Computed values

With optB88-vdW//rev-vdW-DF2, we obtain for the reaction Al(CH3CH(CH2)CH3)3Cl* → Al(CH3CH(CH2)CH3)3* + Cl* on Al/Cu-terminated θ-CuAl2(101) (remark: the same calculation in rev-vdW-DF2 missed its lab check) a barrier height from the adsorbed reactant to the transition state of 0.55 eV.

Calculations on Bi on Si's site next to Bi on Si's site in diamond cubic Si (Fd-3m) (net spin 1 μB at charge +1 and 0 μB at charge 0) with r²SCAN + one-dimensional multiphonon theory with HSE06 coupling (remark: one charge is never the lowest (negative U); it has rearranged away from the named sites; the pair isn't bound at some charges; one vibration describes it poorly; from an extrapolated curve; near or past the s-wave limit, so it only shows fast capture; such values missed their lab check badly, and real capture can be far faster) yield a σn (direct multiphonon, 300 K, q = +1) of 7.5e-12 cm².

With PBEsol (partly with r²SCAN force constants) + T-matrix and Boltzmann transport, we obtain for tungsten replacing germanium (W_{Ge}) in rutile germanium oxide (net charge +1, 1 unpaired e⁻, 1E20 defects/cc, free-carrier scattering omitted) (remark: the same calculation in r2SCAN missed its lab check on dopants that give free carriers; the defect's scattering is probably a little low; leaves out scattering by the defect's spin or reorientation) a κ_lat perpendicular to c at 300 K of 28.4 W/(m K) and a lattice contribution to the thermal conductivity in the c direction at 300 K of 46.5 W/(m K).

With LAK on r²SCAN geometries, we obtain for an O atom (bonded to 4 Zn; 3.31 Å from the defect) at interstitial H (charge +1; as a hydroxyl; nearest metals Zn at 2.3 Å, Zn at 2.5 Å, In at 2.6 Å, In at 2.9 Å and Zn at 2.9 Å) in amorphous oxide of In and Zn in the atomic ratio 1:3 (remark: such values missed their lab check; a learned potential made the glass; includes a lasting rearrangement of the glass) a C_Q(¹⁷O) of -2.78 MHz.

With HSE06 on r²SCAN geometries, we obtain for an O atom (bonded to 1 In, 1 Ga and 1 Zn; 2.90 Å from the defect) at an O vacancy holding two H (charge 0; as two H on metals; the missing O was bonded to 1 In, 1 Ga and 1 Zn; nearest metals Ga at 1.7 Å, Zn at 2.0 Å, In at 2.6 Å, Zn at 3.0 Å and In at 3.6 Å) in reduced-density amorphous InGaZnO4 (ρ = 5.24 g cm⁻³) (remark: such values missed their lab check; a learned potential made the glass; includes a lasting rearrangement of the glass) a C_Q(¹⁷O) of 5.59 MHz.

Calculations on the aqueous oxidation of the Ge-Ge bond of Ge(OGeH3)2(GeH3)-GeH3 (a cluster model of germanium under its native oxide) by H2O2 (1 M etchant, 3 extra explicit solvent waters, competing path to the lowest found, oxidation in multiple steps) with ωB97M-V/C-PCM//B3LYP-D4 (remark: this method missed its lab check; probably too high, as this functional overestimates saddles with a long O-O bond; ωB97M-V's barriers for Ge and SiGe are far above those from measured etch rates) yield a Δ‡G at 25 °C (greatest increase from the reactants or any preceding local minimum) of 140.0 kJ/mol.

With r²SCAN ΔSCF on r²SCAN+rVV10 geometries, we obtain for an F atom (in CF; bonded to C) of reacted CF2 (split into CF (on Co) and F (on Co)) on clean Co(0001) (surface concentration Γ = 1.19 nm⁻²) (remark: not checked against measurements; other products may be lower) a F 1s binding energy shift relative to F bonded to C in gas-phase CF2 (work function of the adsorbate-free surface added) of -4.59 eV, a F 1s BE shift, initial-state part (adsorbate-free surface WF added, reference: F bonded to C in gas-phase CF2) of -0.54 eV and a F 1s BE shift due to final-state effects, referenced to F bound to C in CF2 vapor (WF of the adsorbate-free surface added to the BE) of -4.05 eV.

With PBEsol ΔSCF on r²SCAN+rVV10 geometries, we obtain for a surface Cu atom (bonded to H and O; 0.8 Å below the adsorbate-free surface's top heavy atom) beside reacted trisilylamine (split into H8NSi3 (on Cu and O) and H (on Cu)) on pristine Cu2O(111) (surface concentration Γ = 0.81 nm⁻²) (remark: its lab check passed, but had no case like this; another termination may be more stable; the surface is metastable, as it has a lower form; other products may be lower; less sure for a transition metal in a compound) a Cu 2p3/2 chemical shift referenced to the substrate's own Cu 2p3/2 line of 0.12 eV.

Calculations on the product complex of the gas-phase ligand exchange Nb(N(CH3)2)5 + BH3 → NbH(N(CH3)2)4 + BH2N(CH3)2 (singlet spin state) with ωB97X-D3(BJ) yield a d(Nb–N) for the bond broken by the reaction of 2.33 Å, a Mayer bond order (MBO) of the Nb–N bond cleaved during the reaction of 0.39, a d(B–H) for the bond broken by the reaction of 2.49 Å, a Mayer bond order (MBO) of the B–H bond cleaved during the reaction of 0.00, a r_Nb–H (bond formed during the reaction) of 1.71 Å and a Mayer bond order (MBO) of the Nb–H bond created during the reaction of 0.87.

Calculations on the etch step (*Sb)2(*SbF)GaF → the surface without it + GaF(g) (GaF leaving; once the site has reacted with 1 F2) on bare GaSb(110) (1.58 nm² cell) with r²SCAN+rVV10 yield a ZPVE correction to the reaction energy to the isolated products of -0.05 eV.

Calculations on a single Ge adatom on Re(0001) with RPBE (remark: the same calculation in r2SCAN+rVV10 missed its lab check on barriers) yield a lowest-barrier direction's hop activation energy of 0.157 eV.

With r²SCAN+rVV10, we obtain for the etch step (*N)2(*NH)Si(OH) + H2O(g) + NH3(g) → (*N)2Si(OH)2···*NH2 + NH3(g) (H2O adding across the Si-N back bond (to *NH), with NH3 as the proton's relay) on β-Si3N4(0001) with 6.0 NH2 and 6.0 NH per nm² (1.50 nm² cell) (remark: the saddle covers only a later part of the step; charges from the smooth valence density) a net Bader charge on the Si atom involved in the reaction at the transition state of 3.14 e and a net Bader charge on the O atom involved in the reaction at the transition state of -1.41 e.

With LAK on r²SCAN geometries, we obtain for P63mc AlN containing 1.3×10²¹ cm⁻³ of Se_N substitutional defects (2.78% of N sites) (q = 0 dopants in a periodic supercell, undoped-host r2SCAN lattice parameters, site symmetry Cs, scalar-relativistic) (remark: not checked against measurements) a valence-band shift ΔEv relative to the undoped crystal, aligned at the host cores of 0.032 eV, a remaining spectral weight at the top of the valence band of 89 %, an atom-projected weight of Se at the valence band edge EV of 8.1 %, a VBM exchange splitting ΔEex (minority − majority) of 0.011 eV, a ΔEC on doping (host-core aligned) of -0.011 eV and a Bloch character retained by the conduction band edge of 74 %.

With r²SCAN ΔSCF, we obtain for the complex formed by cadmium replacing gallium and fluorine replacing nitrogen (Cd_{Ga}–F_{N}) in alpha-gallium(III) nitride (charge -1, atom: Ga with 1 F at 1.88 Å and 3 N at 1.90 to 1.92 Å, 1.9 Å from the defect) (remark: such values missed their lab check, which had only other elements) a Ga 2p BE shift vs. pristine crystal of 0.22 eV, an initial-state contribution to the Ga 2p core-level shift relative to the perfect crystal of 0.16 eV and a final-state relaxation contribution to the Ga 2p BE shift from the perfect-lattice value of 0.06 eV.

Calculations on rhenium replacing aluminum (Re_{Al}) in normal spinel magnesium aluminum oxide (each chemical potential set to the energy per atom of the pure element) with DFT-HSE06 (remark: a hybrid suits this metal reservoir poorly; not checked against measurements) yield a charge-state -1 formation energy (EF at the VB maximum) of 12.71 eV and a charge-state -2 formation energy (EF at the VB maximum) of 19.59 eV.

Calculations on the complex formed by fluorine replacing oxygen and hafnium replacing silicon (F_{O}–Hf_{Si}) in alpha-quartz silicon dioxide (charge 0, spin 1/2, about C1 symmetry, nucleus: O with 1 Si at 1.60 Å and 1 Hf at 1.92 Å, 3.55 Å from the atom with the most spin) with PBEsol on HSE06 geometries (remark: this charge is never the stable one) yield an isotropic hyperfine parameter a for ¹⁷O of -9.79 MHz, an A_dip(¹⁷O) (A∥ = A_iso + 2A_dip) of -1.50 MHz, a ¹⁷O quadrupole coupling constant of -2.89 MHz and a net spin within the atom's Voronoi cell of 0.027 electrons.

Calculations on O vacancy close to the Si(001)/Al2O3 interface (2.8 Å into the amorphous Al2O3 from interface 1, the upper (001) face of Si against Al2O3, total charge +1, reaction: H in the O vacancy → the vacancy + H on a nearby anion) with r²SCAN + harmonic transition-state theory (remark: one path at one site in one model; only H's modes are counted; no tunnelling; not checked against measurements) yield a ratio of forward rate constants for H and D, kf(H)/kf(D), at 125 °C of 1.9, a ratio of forward rate constants for H and D, kf(H)/kf(D), at 400 °C of 1.6, a kr,H/kr,D at 125 °C of 3.7 and a kr,H/kr,D at 400 °C of 2.3.

With r²SCAN+rVV10 on r²SCAN geometries, we obtain for an extra Ir atom in amorphous SiOₓ with x = 1.75 (lowest-energy site per supercell, averaged over supercells) (remark: not checked against measurements; the glass is a bond-switching model; a charge between them is left out, as it didn't stay on the guest; inside a band) a charge-state transition level (+/3+) referenced to the VBM of -0.14 eV.

Calculations on an O atom (bonded to 3 Ga; 2.39 Å from the defect) at an O vacancy holding one H (charge +1; as H on metal; the missing O was bonded to 4 Ga; nearest metals Ga at 1.9 Å, Ga at 2.1 Å, Ga at 2.5 Å, Ga at 2.7 Å and Ga at 3.0 Å) in amorphous oxide of In and Ga in the atomic ratio 1:5 with LAK on r²SCAN geometries (remark: such values missed their lab check; a learned potential made the glass; the structure isn't a minimum in HSE06; includes a lasting rearrangement of the glass) yield a C_Q(¹⁷O) of 5.10 MHz.

Calculations on the band of the N-H stretch of NH bonded to C and two Mo (one mode per cell) at the reacting site after the step aniline → NHPh* + H* (aniline dissociates at a bond to H) on clean Mo(110) (cell area 1.1 nm²) with rev-vdW-DF2 (remark: such values missed their lab check in r2SCAN+rVV10; the product may have lower forms) yield a harmonic frequency of 3291 1/cm.

Calculations on the complex formed by carbon replacing oxygen and magnesium replacing zirconium (C_{O}–Mg_{Zr}) in monoclinic zirconium oxide (charge +1, spin 1/2, on the O site with 3 Zr at a mean 2.09 Å, about C1 symmetry, nucleus: O with 1 C at 1.36 Å and 2 Zr at 2.11 to 2.43 Å, 1.36 Å from the atom with the most spin) with DFT-HSE06 (remark: this charge is never the stable one) yield a ¹⁷O principal hyperfine coupling constant (smallest in magnitude) of -4.32 MHz, an oxygen-17 hyperfine interaction tensor eigenvalue with the middle absolute value of -5.55 MHz, an oxygen-17 hyperfine interaction tensor eigenvalue farthest from zero of -59.5 MHz and a core correction A1c to the ¹⁷O Fermi-contact hyperfine coupling of 13.4 MHz.

Calculations on gaseous GeEt3 (name: triethylgermanium) with G0W0@ωB97X-D3(BJ)//ωB97X-D3(BJ) (remark: not checked against measurements) yield an ionisation energy of occupied level 13, counted from the highest, degenerate levels grouped of 16.2 eV, an ionisation energy of occupied level 14, counted from the highest, degenerate levels grouped of 20.0 eV, an ionisation energy of occupied level 15, counted from the highest, degenerate levels grouped of 20.5 eV, an ionisation energy of occupied level 16, counted from the highest, degenerate levels grouped of 23.8 eV and an ionisation energy of occupied level 17, counted from the highest, degenerate levels grouped of 24.2 eV.

With transition-state theory with Eckart tunneling on r²SCAN-D4//ωB97X-D3(BJ), we obtain for the gas-phase ligand exchange Pt(CH3)2(cod) + Al(CH3)2Cl → Pt(CH3)(cod)Cl + Al(CH3)3 (cod: 1,5-cyclooctadiene) (remark: not checked against measurements; part of the path wasn't followed, so the barrier may be higher; overstated, as the saddle lies below the reactants) a decadic logarithm of the reaction rate constant in cm³ per molecule per second at 100 °C in the high-pressure limit of -17.2, a decadic logarithm of the reaction rate constant in cm³ per molecule per second at 200 °C in the high-pressure limit of -16.8, a decadic logarithm of the reaction rate constant in cm³ per molecule per second at 300 °C in the high-pressure limit of -16.6 and a decadic logarithm of the reaction rate constant in cm³ per molecule per second at 400 °C in the high-pressure limit of -16.5.

With rev-vdW-DF2, we obtain for adsorbed SiH3CH3 on CoSi(100) (mixed Co/Si termination, Cl precoverage 8.5 nm⁻²) (surface cell area 1.17 nm²) (remark: the surface itself rearranges) a length of the C–H bond in the adsorbed state of 1.10 Å, a length of the C–Si bond in the adsorbed state of 1.88 Å and a max. Si-H bond length (adsorbate) of 1.50 Å.

With HSE06 on r²SCAN geometries, we obtain for an O atom (bonded to 3 In; 3.02 Å from the defect) at an O vacancy holding two H (charge +2; as one H on metal and a hydroxyl; the missing O was bonded to 3 In and 1 Ga; nearest metals In at 2.1 Å, Ga at 2.2 Å, In at 2.2 Å, In at 2.5 Å and In at 3.4 Å) in amorphous oxide of In and Ga in the atomic ratio 3:1 (remark: such values missed their lab check; a learned potential made the glass) a C_Q(¹⁷O) of 5.03 MHz.

With r²SCAN on PBEsol geometries, we obtain for amorphous Ru60Al15O25 (melt-quenched) (remark: its elements have begun to separate, so it may depend on the cell's size; a learned potential made the glass) an electronic DOS N(εF) per atom of 0.62 states/(eV atom).

With DD-r²SCAN, we obtain for sodium replacing aluminum (Na_{Al}) in alpha-aluminium oxide (spin magnetic moments of 1 and 0 μB in charge states -1 and -2, respectively) (remark: from an extrapolated curve; such barriers missed their lab check, and real ones can be far lower) a classical barrier to hole trapping by the defect in charge state -2, from configuration-coordinate curves of 0.24 eV.

Calculations on interstitial zirconium diffusion in tetragonal N5Ta4 (I4/m) with DFT-r2SCAN yield a Q_Bader(Zr), lowest-energy state of 2.17 e, a magnetic moment of the zirconium atom in the minimum-energy configuration of 0 μB, a relaxation volume in the lowest-energy state of 11.0 Å^3 and a shortest Zr–N interatomic distance in the most stable configuration of 2.17 Å.

With PBE0-D3(BJ)/SMD//B3LYP-D4, we obtain for the aqueous acid hydrolysis with H3O⁺ of the Ti–O bond of TiF3–OSi(OH)3 (cluster model of Ti silicate) (extra explicit H2O: 3, etchant: 1 mol/L, reaction type: hydrolysis) (remark: this method missed its lab check; the metal has fewer neighbors than in many solids, so may react far more easily than its film; the metal may hold too few waters; ωB97M-V's barriers on metals are below measured ones; forms with a further bridge, which can be much lower, were left out) a Δ‡G at 25 °C (greatest increase from the reactants or any preceding local minimum) of 48.1 kJ/mol and a log10 of the per-bond transition state theory rate in s⁻¹ at 25 °C in 1 M etchant of 4.4.

With r²SCAN+rVV10, we obtain for a V monomer on bare AlN(10-10) (remark: this method missed its lab check on barriers; the search for paths was incomplete; a saddle lies slightly off the traced path; assumes that the spin changes freely along the path) a lowest-barrier direction's hop activation energy of 0.642 eV and a hopping diffusion barrier along the second easiest direction of 1.827 eV.

Calculations on a Zn atom (bonded to 5 O; 2.67 Å from the defect) at an O vacancy (charge 0; the missing O was bonded to 1 In, 1 Ga and 1 Zn; nearest metals In at 1.8 Å, Ga at 2.5 Å, Zn at 2.6 Å, Zn at 2.7 Å and In at 3.3 Å) in amorphous In-Ga-Zn oxide (In:Ga:Zn = 3:2:1) with HSE06 on r²SCAN geometries (remark: such values missed their lab check; a learned potential made the glass; it may ionize in a larger cell) yield a ⁶⁷Zn NMR quadrupolar coupling parameter C_Q of 28.1 MHz.

With DFT-HSE06, we obtain for substitutional Al on the Hf site in an a-HfO2/a-SiO2 stack between TiN(001) electrodes with an excess of 1.7 O per nm² (5.8 Å from the electrode's outer plane at interface 1 (with the amorphous HfO2), in the amorphous HfO2, at a site bonded to 7 O, 8.6×10¹³ per cm²) (remark: one site in one model) a Bader electrons gained by the electrode from the defect of -0.51, a shortest bond distance from the Al atom, to a neighboring O of 1.750 Å and a Q_Bader(Al) of 2.57 e.